{"compound": "gaseous Rh(GeH3)(CO)4", "method": "ωB97X-D3(BJ)", "dipole moment [D]": 0.99}
{"compound": "gaseous CH3N(CH3)SiH(PH2)N(CH3)CH3", "method": "ωB97X-D3(BJ)", "dipole moment [D]": 1.73}
{"compound": "gaseous Ga2(C7H16NO)2(tBu)4 (C7H16NO has SMILES CC(C)(C)NCCC[O-])", "system": "from the crystal structure (C2/c, Z = 4, primitive cell), disordered in reality, modelled as ordered", "method": "rev-vdW-DF2", "dipole moment [D]": 0.64, "mean Ga-O bond length [Å]": 1.996, "mean Ga-C bond length [Å]": 2.032}
{"compound": "gaseous SiCl2(CH3)(N(CH3)2)", "method": "ωB97X-D3(BJ)", "dipole moment [D]": 2.75}
{"compound": "gaseous Hf(CH3S)F3", "method": "ωB97X-D3(BJ)", "dipole moment [D]": 1.84}
{"compound": "gaseous Rh(C2H5)3", "method": "ωB97X-D3(BJ)", "dipole moment [D]": 0.97}
{"compound": "gaseous Os(C20H28) (C20H28 has SMILES CC(C)(C)C([c-]1cccc1)C([c-]1cccc1)C(C)(C)C)", "system": "from the crystal with space group Pbca, 8 formula units per primitive cell, hypothetical packing copied from the Ru analogue", "method": "rev-vdW-DF2", "dipole moment [D]": 1.48, "mean Os-C bond length [Å]": 2.181}
{"compound": "gaseous Rh(CH3O)3F3", "method": "ωB97X-D3(BJ)", "dipole moment [D]": 3.74}
{"compound": "gaseous Mo(N(CH3)2)Cp(CO)3", "method": "ωB97X-D3(BJ)", "dipole moment [D]": 2.89}
{"compound": "gaseous Nb(OH)4Cl", "method": "ωB97X-D3(BJ)", "dipole moment [D]": 1.23}
{"compound": "gaseous B(CH3)2(SCH3)", "method": "ωB97X-D3(BJ)", "dipole moment [D]": 1.54}
{"compound": "gaseous BI2CH3", "method": "ωB97X-D3(BJ)", "dipole moment [D]": 1.39}
{"compound": "gaseous MnC15H38N4Si2, the monomer of Mn2(C9H20N3)2(hmds)2 (C9H20N3 has SMILES CCN(CC)C(=[N-])N(CC)CC)", "system": "corresponding to the crystal of space group P-1 with a primitive cell of 2 formula units", "method": "rev-vdW-DF2", "remark": "the crystal's bond lengths may be wrong, to judge by measurements", "dipole moment [D]": 3.13}
{"compound": "gaseous SrC18H38N8, the monomer of Sr2(C9H19N4)4 (C9H19N4 has SMILES CC(=CC(C)=NN(C)C)[N-]N(C)C)", "system": "from the crystal with space group P21/c, 2 formula units per primitive cell", "method": "rev-vdW-DF2", "dipole moment [D]": 1.26}
{"compound": "gaseous Nb((CH3)3CN)(N(CH3)2)2I", "method": "ωB97X-D3(BJ)", "dipole moment [D]": 3.69}
{"compound": "gaseous Cu(C2H5)(dmap)", "system": "dmap: 1-dimethylamino-2-propoxide", "method": "ωB97X-D3(BJ)", "dipole moment [D]": 4.28}
{"compound": "gaseous NbCl2F3", "method": "ωB97X-D3(BJ)", "dipole moment [D]": 0.57}
{"compound": "gaseous SiH(CH3)2(OC(CH3)(O))", "method": "ωB97X-D3(BJ)", "dipole moment [D]": 1.04}
{"compound": "gaseous Co(CO)(NO)(PMe3)", "system": "name: carbonyl(nitrosyl)(trimethylphosphine)cobalt", "method": "ωB97M-V without VV10//ωB97X-D3(BJ)", "remark": "spin-contaminated", "dipole moment [D]": 5.94}
{"compound": "gaseous FeC10H28N2Si2, the monomer of Fe2(hmds)2(NHtBu)2", "system": "from the crystal structure (P21/c, Z = 2, primitive cell), disordered in reality, modelled as ordered", "method": "rev-vdW-DF2", "remark": "the crystal's bond lengths may be wrong, to judge by measurements", "dipole moment [D]": 1.10}
{"compound": "gaseous RuH2(PF3)4", "method": "ωB97X-D3(BJ)", "dipole moment [D]": 0.09}
{"compound": "gaseous Er(C14H26NO2)3 (C14H26NO2 has SMILES COCCN=C(C=C([O-])C(C)(C)C)C(C)(C)C)", "system": "corresponding to the crystal of space group P21/c with a primitive cell of 4 formula units", "method": "rev-vdW-DF2", "dipole moment [D]": 3.02, "mean Er-O bond length [Å]": 2.291, "mean Er-N bond length [Å]": 2.426}
{"compound": "gaseous Mg(OH)(Me-amd)", "system": "name: (N,N'-dimethylacetamidinato)(hydroxo)magnesium", "method": "ωB97M-V without VV10//ωB97X-D3(BJ)", "dipole moment [D]": 3.32}
{"compound": "gaseous Pt(CH3)2Cp(OH)", "method": "ωB97X-D3(BJ)", "dipole moment [D]": 3.42}
{"compound": "gaseous Mo((CH3)3CNH)((CH3)3CN)(SiH3)Cl2", "method": "ωB97X-D3(BJ)", "dipole moment [D]": 6.04}
{"compound": "gaseous MoH(SiH2Cl)CpCl(CO)2", "method": "ωB97X-D3(BJ)", "dipole moment [D]": 5.24}
{"compound": "gaseous Hf(Si(OH)3)(CH3O)2Cp", "method": "ωB97X-D3(BJ)", "dipole moment [D]": 2.63}
{"compound": "gaseous Ru(CH3O)2F3", "method": "ωB97X-D3(BJ)", "remark": "a ground state's spin is unsure", "dipole moment [D]": 3.47}
{"compound": "gaseous Mo(NH2NH)(OH)F4", "method": "ωB97X-D3(BJ)", "dipole moment [D]": 4.37}
{"compound": "gaseous Sn(CH3CH2O)Cl", "method": "ωB97X-D3(BJ)", "dipole moment [D]": 1.71}
{"compound": "gaseous Rh(NH2NH)(chd)", "system": "chd: 1,3-cyclohexadiene", "method": "ωB97X-D3(BJ)", "dipole moment [D]": 2.43}
{"compound": "gaseous Cu(NH2NH)(dmap)", "system": "dmap: 1-dimethylamino-2-propoxide", "method": "ωB97X-D3(BJ)", "dipole moment [D]": 3.46}